Calculated properties

Formula  System  Method  Remark  Result
elementary step CCHCC* + * → CHC* + C2* on Ru(10-15)  -  r²SCAN+rVV10//rev-vdW-DF2  not checked against measurements  reaction energy with each species adsorbed separately -1.09 eV
Mo (110), bare  reaction [C2H5O]* + Mo(NtBu)2(NMe2)2 → NMe2* + [C2H5O]Mo(NtBu)2(NMe2) (Mo(NtBu)2(NMe2)2 = bis(tert-butylimido)bis(dimethylamido)molybdenum) at a full inhibitor layer of ethanol (bound by EtOH → C2H5O* + ½ H2; 5.9 per nm²), 1.54 nm² cell  rev-vdW-DF2//r²SCAN+rVV10  not checked against measurements; the separated products may be too high  ΔE, separated reactants → separated products 1.27 eV
reaction of adsorbed Zn(C₂H₅) with adsorbed H to form adsorbed Zn and adsorbed C₂H₆ on Ir(111)  -  optB88-vdW//rev-vdW-DF2  this method puts whole depositions too far uphill  reaction energy with each species adsorbed separately -0.09 eV
the reaction SiFCH3* → SiCH3* + F* on Si-terminated tetragonal MoSi2(112)  -  optB88-vdW//rev-vdW-DF2  not checked against measurements; the surface itself rearranges  reaction energy with each species adsorbed separately -0.22 eV